amorphous Si3N4 with 4.3 NH2 and 4.3 NH per nm², reaction N-H* + EtI → N-C2H5* + HI (EtI = iodoethane), 1.16 nm² cell, gas at 10 Pa
functional: transition-state theory on rev-vdW-DF2//r²SCAN+rVV10
remark: this method missed its lab check on sticking probabilities; its edge-sharing tetrahedra may be unusually reactive; one patch of a glass that a learned potential made; the slab has a lower form
activation energy for reaction out of the adsorbed state from the Arrhenius equation at 250 °C: 1.17 eV
decadic logarithm of the rate coefficient in s⁻¹ for reaction out of the adsorbed state at 250 °C: 1.4
log10 of the reaction probability per surface collision at 250 °C: -11.0

the reaction Ta(NH)Br* → Ta(HBr)N* on N-terminated ε-TaN(10-11)
functional: harmonic transition-state theory on r²SCAN+rVV10//rev-vdW-DF2
remark: the same calculation in rev-vdW-DF2 missed its lab check on barriers
base-10 logarithm of the forward reaction rate constant in s⁻¹ at 200 °C: -17.4
base-10 logarithm of the forward reaction rate constant in s⁻¹ at 300 °C: -12.0
base-10 logarithm of the forward reaction rate constant in s⁻¹ at 400 °C: -8.2
base-10 logarithm of the reverse reaction rate constant in s⁻¹ at 300 °C: 8.6

bare cobalt(0001), MoO2Cl2 adsorbed on a full inhibitor layer of acetic acid (bound by AcOH → C2H3O2* + ½ H2; 6.8 per nm²), lateral cell area: 1.47 nm²
functional: r²SCAN+rVV10
remark: not checked against measurements; the adsorbed precursor is ionized, so this holds only at about one per cell
non-dissociative adsorption energy (negative if bound): -0.78 eV

aluminum cluster (n = 5) on a monolayer WSe2 support, most favorable lying-down configuration
functional: r²SCAN+rVV10
shortest Al-Al distance in the cluster: 2.58 angstrom
shortest distance to a surface Se atom: 2.56 angstrom
sum of the Bader charges of the cluster atoms: 0.96 e
m_s of the cluster (Hirshfeld, net): 0.5 Bohr magnetons
E_adh (vs. isolated cluster at its as-adsorbed geometry, positive if bound): 1.33 eV

Ag atom dissolved interstitially in amorphous Na2Si2O5, net charge +1, mean of the cells
functional: RPA on r²SCAN's orbitals
remark: not checked against measurements; a learned potential made the glass; from 1 of 2 cells
change in the 10 Å migration barrier from the lowest site, relative to r2SCAN: 0.02 eV

Si-terminated bare CoSi2(111) surface (outermost trilayer Si-Co-Si), B atom (in BCl2; bonded to 2 Cl, and to Co of the surface) of reacted BCl3 (split into BCl2 (on Co and Si) and Cl (on Co and Si)), coverage = 0.91/nm2
functional: RPBE ΔSCF on r²SCAN+rVV10 geometries
remark: not checked against measurements; other products may be lower
ΔBE(B 1s) vs. B bonded to 3 Cl in gas-phase BCl3, after adding the work function Φ of the adsorbate-free surface: -4.09 eV

aqueous reaction between the OH⁻ anion and Ge(OH)3-H that breaks the Ge–H bond, plus 3 explicit H2O, etchant conc. 1 M, proceeding associatively
functional: LC-ωPBE-D3(BJ)/SMD//B3LYP-D4
remark: this method missed its lab check; ωB97M-V's barriers for Ge and SiGe are far above those from measured etch rates
free energy of activation ΔG_act (25 °C, max. rise from reactants or any prior minimum): 100.8 kJ mol⁻¹
log10(k_Eyring/s⁻¹) per bond at 25 °C with 1 mol/L etchant: -4.9

a 2-atom Pt cluster on TiN(111), with a full layer of NH in the places of the next N, lowest heaped or upright form
functional: r²SCAN+rVV10
remark: an idealized termination
shortest Pt-Pt distance in the cluster: 2.36 angstrom
shortest distance to a surface H atom: 2.01 angstrom
sum of the Bader charges of the cluster atoms: -0.49 e
m_s of the cluster (Hirshfeld, net): 1.1 Bohr magnetons
E_adh (vs. isolated cluster at its as-adsorbed geometry, positive if bound): 2.37 eV

the gas-phase insertion ScCl3 + SiF2 → Sc(SiClF2)Cl2
functional: collision-limit rate theory on CCSD(T)//ωB97X-D3(BJ)
remark: the same calculation in ωB97M-V missed its lab check on rates; no saddle was found, and the real rate may be far lower; one step's saddle wasn't found in DFT; may be far slower at low pressure; the bond is only partly broken in the product
upper limit to log₁₀ k at 100 °C (high-pressure limit, k in cm³ molecule⁻¹ s⁻¹): -9.5
upper limit to log₁₀ k at 200 °C (high-pressure limit, k in cm³ molecule⁻¹ s⁻¹): -9.4
upper limit to log₁₀ k at 300 °C (high-pressure limit, k in cm³ molecule⁻¹ s⁻¹): -9.4
upper limit to log₁₀ k at 400 °C (high-pressure limit, k in cm³ molecule⁻¹ s⁻¹): -9.4

amorphous In-Zn oxide (In:Zn = 1:1), O atom (bonded to 2 In and 2 Zn; 3.09 Å from the defect) at interstitial H (charge -1; as H on metal; nearest metals Zn at 1.7 Å, Zn at 1.8 Å, In at 2.2 Å, Zn at 3.3 Å and Zn at 3.3 Å)
functional: LAK on r²SCAN geometries
remark: such values missed their lab check; a learned potential made the glass; usually not the lowest form at this charge; includes a lasting rearrangement of the glass
¹⁷O quadrupolar coupling constant C_Q: 3.12 MHz

hydrolysis of the Ge–Sn bond in the GeSn cluster model GeF3-SnH3 by H2O in aqueous solution, alternative associative route rather than the lowest found, in neat water with 3 additional explicit waters
functional: r²SCAN-D4/SMD//B3LYP-D4
remark: this method missed its lab check
free energy of activation ΔG_act (25 °C, max. rise from reactants or any prior minimum): 149.6 kJ mol⁻¹

gas-phase abstraction reaction of H atoms with Ta(CH3)3Cl2 to give Ta(CH3)3Cl and HCl
functional: r²SCAN-D4 on a saddle from the learned potential OrbMol-v2
remark: not checked against measurements; DFT didn't confirm this saddle; strong spin-orbit coupling is left out
E_elec(TS) − E_elec(separated reactants) on the doublet surface: -16.8 kJ mol⁻¹